{"compound": "zircon-type hafnium orthosilicate", "system": "Mn replacing Hf, charge -2, spin 5/2, about D2d symmetry, nucleus: O with 1 Si at 1.60 Å, 1 Hf at 2.03 Å and 1 Mn at 2.42 Å, 2.42 Å from the atom with the most spin, mean of 4 alike", "method": "r²SCAN on HSE06 geometries", "remark": "in a test radical the isotropic part was over 25% off the all-electron value", "isotropic part of the ¹⁷O hyperfine tensor [MHz]": -5.47, "axial component of the ¹⁷O hyperfine tensor, (A∥ − A_iso)/2 [MHz]": -1.22}
{"compound": "α-Al2O3", "space_group": "R-3c", "system": "Mg on Al's site next to Y on Al's site, charge +2, spin 3/2, about C1 symmetry, nucleus: O with 2 Al at 1.91 to 1.92 Å, 1 Mg at 2.00 Å, 1 Y at 2.12 Å and 1 O at 2.18 Å, 2.62 Å from the atom with the most spin", "method": "DFT-HSE06", "isotropic part of the ¹⁷O hyperfine tensor [MHz]": -22.9, "axial component of the ¹⁷O hyperfine tensor, (A∥ − A_iso)/2 [MHz]": -16.1, "¹⁷O quadrupole coupling constant [MHz]": -4.67, "asymmetry parameter η": 0.78, "Voronoi spin population of the atom [electrons]": 0.298, "s-orbital spin population in the atom's PAW sphere [electrons]": 0.010}
{"compound": "hafnium dioxide", "space_group": "Pca21, no. 29", "system": "O self-interstitial adjacent to Ti replacing Hf, charge +1, spin 1/2, about C1 symmetry, nucleus: O with 1 Ti at 1.99 Å and 2 Hf at 2.09 to 2.12 Å, 3.34 Å from the atom with the most spin", "method": "r²SCAN on HSE06 geometries", "remark": "this charge is never the stable one; the electron may be partly the host's own; in a test radical the isotropic part was over 25% off the all-electron value", "isotropic part of the ¹⁷O hyperfine tensor [MHz]": -5.36, "axial component of the ¹⁷O hyperfine tensor, (A∥ − A_iso)/2 [MHz]": -4.60}
{"compound": "HfZrO4", "space_group": "Pc", "system": "F on O's site next to La on Zr's site, polar orthorhombic phase, Hf and Zr in alternate (001) planes, charge -1, spin 1/2, on the O site with 1 Hf and 2 Zr at a mean 2.11 Å, about C1 symmetry, nucleus: O with 2 Hf at 2.13 to 2.19 Å and 2 Zr at 2.14 to 2.17 Å, 2.17 Å from the atom with the most spin", "method": "r²SCAN on HSE06 geometries", "remark": "this charge is never the stable one; in a test radical the isotropic part was over 25% off the all-electron value", "isotropic part of the ¹⁷O hyperfine tensor [MHz]": -6.70, "axial component of the ¹⁷O hyperfine tensor, (A∥ − A_iso)/2 [MHz]": -6.35}
{"compound": "α-quartz silicon dioxide", "system": "Cu interstitial adjacent to Sn replacing Si, charge 0, spin 1/2, about C1 symmetry, nucleus: O with 2 Si at 1.61 to 1.62 Å, 3.2 Å from the atom with the most spin", "method": "DD-PBE0 on HSE06 geometries", "remark": "this charge is never the stable one", "isotropic part of the ¹⁷O hyperfine tensor [MHz]": -35.2, "axial component of the ¹⁷O hyperfine tensor, (A∥ − A_iso)/2 [MHz]": -3.74, "¹⁷O quadrupole coupling constant [MHz]": -5.72, "Voronoi spin population of the atom [electrons]": 0.059}
{"compound": "monoclinic zirconium oxide", "system": "W replacing Zr, charge +1, spin 1/2, about C1 symmetry, nucleus: O with 1 W at 2.04 Å and 3 Zr at 2.19 to 2.33 Å, 2.04 Å from the atom with the most spin", "method": "PBEsol on HSE06 geometries", "isotropic part of the ¹⁷O hyperfine tensor [MHz]": 1.48, "axial component of the ¹⁷O hyperfine tensor, (A∥ − A_iso)/2 [MHz]": -2.99, "¹⁷O quadrupole coupling constant [MHz]": -2.09, "Voronoi spin population of the atom [electrons]": 0.026}
{"compound": "C-type yttrium(III) oxide", "system": "Hf replacing Y adjacent to Ca replacing Y, charge +1, spin 1/2, on the Y site with 6 O at a mean 2.28 Å and the Y site with 6 O at a mean 2.28 Å, about C1 symmetry, nucleus: O with 3 Y at 2.30 to 2.53 Å and 1 Ca at 2.51 Å, with the most spin", "method": "DFT-HSE06", "isotropic part of the ¹⁷O hyperfine tensor [MHz]": -36.0, "axial component of the ¹⁷O hyperfine tensor, (A∥ − A_iso)/2 [MHz]": -116, "¹⁷O quadrupole coupling constant [MHz]": -15.0, "asymmetry parameter η": 0.06, "Voronoi spin population of the atom [electrons]": 0.797, "s-orbital spin population in the atom's PAW sphere [electrons]": 0.010}
{"compound": "monoclinic gallia", "system": "Ti replacing Ga adjacent to Li replacing Ga, charge +2, spin 3/2, on the Ga site with 4 O at a mean 1.84 Å and the Ga site with 6 O at a mean 2.00 Å, about Cs symmetry, nucleus: O with 1 Li at 1.93 Å and 2 Ga at 2.03 Å, with the most spin", "method": "PBEsol on HSE06 geometries", "remark": "the ground state is unsure", "isotropic part of the ¹⁷O hyperfine tensor [MHz]": -8.69, "axial component of the ¹⁷O hyperfine tensor, (A∥ − A_iso)/2 [MHz]": -34.4, "¹⁷O quadrupole coupling constant [MHz]": -10.2, "Voronoi spin population of the atom [electrons]": 0.747}